Simulation summary

* gaseous Fe(PF3)2⁻, quartet, anion of: bis(trifluorophosphine)iron: ωB97X-D3(BJ) Hirshfeld charge on the Fe atom -0.38 e, Hirshfeld charge on each trifluorophosphine ligand -0.31 e, Hirshfeld spin population on the Fe atom 3.17, Hirshfeld spin population on each trifluorophosphine ligand -0.08
* CH3C(O)O* → CH2C(O)O* + H* on Ni(111): rev-vdW-DF2 (remark: not checked against measurements) reaction energy (each species adsorbed separately) 0.57 eV
* Ru(chd)(CO)3 adsorbed on Ru(0001) precovered with 7.5 NH per nm², 1.59 nm² cell, chd: 1,3-cyclohexadiene: rev-vdW-DF2 (remark: this method missed its lab check on clean surfaces) adsorption energy (negative if bound) -2.92 eV, change in adsorption energy from the clean surface (positive if weaker) 0.82 eV
* BCl3 on amorphous HfO2 with 6.7 OH/nm², adsorbed as the whole molecule, 0.84 per square nanometre: r2SCAN+rVV10 (remark: one small patch, and a learned potential made the glass; a bond of the surface opens) shortest bond from adsorbate Cl to surface Hf 2.83 Å, shortest bond from adsorbate B to surface O 1.40 Å, shortest hydrogen bond (O-H···Cl, from the surface's H to the acceptor) 2.05 Å, largest change in B-Cl bond length on adsorption 0.232 Å
* monoclinic As2Se3 [P21/c], interstitial O: DD-RSH-CAM (remark: a further charge may be stable; a lower state may be missing; this method missed its lab check) highest stable charge 0.00 e, lowest stable charge -2 e
* Al vacancy on Al-terminated A15 Mo3Al(111), most stable termination, unreconstructed: DFT (PBEsol) (remark: not checked against measurements; its lowest form is Al vacancy plus Al on Mo's site plus Mo on Al's site; this ideal face wouldn't be stable in equilibrium) effective formation energy (against the bulk, stoichiometric crystal at 300 °C) 0.42 eV
* aqueous Ti-O scission with F⁻ as the etching species (TiF3-OTi(OH)3 cluster for TiO2), 3 extra explicit H2O, [etchant] = 1 M, incoming ligand coordinates to the metal first: r2SCAN-D4/SMD//B3LYP-D4 (remark: this method missed its lab check; includes the metal's uptake of water; the metal may hold too few waters; forms with a further bridge, which can be much lower, were left out) Gibbs energy of the reactant complex relative to the separated reactants (25 °C) -41.6 kJ/mol, Gibbs energy of the first transition state relative to the separated reactants (Ti-F forms and H transfer, 25 °C) -15.3 kJ/mol, Gibbs energy of the first intermediate relative to the separated reactants (with the bond whole and a new group other than water on the metal, 25 °C) -72.5 kJ/mol, Gibbs energy of the second transition state relative to the separated reactants (3 H transfers, 25 °C) -33.3 kJ/mol, Gibbs energy of the second intermediate relative to the separated reactants (with the bond whole and a new group other than water on the metal, 25 °C) -50.9 kJ/mol, Gibbs energy of the third transition state relative to the separated reactants (Ti-O breaks, 25 °C) -27.3 kJ/mol
* a-In–Ga–Zn–O with cation ratio In:Ga:Zn = 1:2:1, O atom (neighbours Ga at 1.89 Å (which has 4 O), Zn at 2.06 Å (4 O), In at 2.13 Å (6 O), Zn at 2.28 Å (5 O); 2.31 Å from the defect) at interstitial H (charge 0; as H on metal; nearest metals Zn at 1.7 Å, Ga at 2.3 Å, Ga at 2.6 Å, Ga at 2.9 Å and Ga at 3.0 Å): HSE06 on r2SCAN geometries (remark: a learned potential made the glass; this form is never the stable one in HSE06) isotropic ¹⁷O hyperfine coupling -55.9 MHz, principal ¹⁷O hyperfine value (smallest in size) -38.2 MHz, principal ¹⁷O hyperfine value (middle in size) -38.5 MHz, principal ¹⁷O hyperfine value (largest in size) -91.0 MHz
* pristine NiAl (110) facet, surface Al atom (bonded to 6 Ni and 2 Al, and to F of the adsorbate; 0.1 Å above the adsorbate-free surface's top heavy atom) beside reacted hexafluorobutadiene (split into 2 × F (on Al) and C4F4 (on Al and Ni)), at a coverage of 1.08/nm²: r2SCAN+rVV10 (remark: other products may be lower) shortest bond length Al-Ni 2.46 Å, longest bond length Al-Ni 2.63 Å, shortest bond length Al-Al 2.77 Å, longest bond length Al-Al 2.79 Å, bond length Al-F (to the adsorbate) 1.87 Å
* Al3Nb [I4/mmm], Ru on Al's site, the 2b Al site, D022 structure: DFT (PBEsol) (remark: not checked against measurements) formation energy relative to that of Ru's most stable site (extreme Al-rich limit, where a native defect costs no energy) 3.90 eV, formation energy relative to that of Ru's most stable site (extreme Nb-rich limit, where a native defect costs no energy) 0.61 eV, formation energy relative to that of Ru's most stable site (chemical potentials midway between their two extremes) 1.86 eV
* bare anatase TiO2(101) slab, ordered monolayer of the phosphonic acid C18H39O3P (R-PO(OH)2 → RPO3H* + H*, R = octadecyl, H* on a surface anion), molecular coverage 2.58 nm⁻², 1 per periodic cell: BEEF-vdW on rev-vdW-DF2 geometries (remark: not checked against measurements) reaction energy per molecule (from the uncoated surface and the gas, negative if favourable) -2.90 eV
* a-InGaZnO4 obtained at a quenching rate of 270 K ps⁻¹, Zn atom (bonded to 4 O; to 5 O without the defect; 3.60 Å from the defect) at an O vacancy (charge +2; the missing O was bonded to 1 Ga and 2 Zn; nearest metals Zn at 2.2 Å, Zn at 2.4 Å, Ga at 2.5 Å, Ga at 2.7 Å and Ga at 2.7 Å): r2SCAN meta-GGA (remark: not checked against measurements; a learned potential made the glass; includes a lasting rearrangement of the glass; without the cell's charged background, about 0.2 eV higher per unit of positive charge; with the core hole its sign may differ) initial-state Zn 1s binding-energy shift (relative to its element's mean in the defect-free film) 0.40 eV, initial-state Zn 1s binding-energy shift (relative to the same atom without the defect) 0.41 eV